Computed values

According to HSE, substitutional selenium on the nitrogen site in beta-Si3N4 (charge -2, spin 1/2, on the N site with 3 Si at a mean 1.74 Å, about C1 symmetry, nucleus: Se with 3 Si at 2.33 to 2.75 Å, part of the defect, 2.33 Å from the atom with the most spin) (remark: this charge is never the stable one; the isotropic part lacks core polarization; in a test radical the isotropic part was over 25% off the all-electron value) has a principal value of A(⁷⁷Se) with the smallest absolute value of -79.1 MHz, an intermediate-magnitude principal value of the ⁷⁷Se hyperfine tensor of -85.1 MHz and a largest-magnitude principal value of the ⁷⁷Se hyperfine tensor of 162 MHz.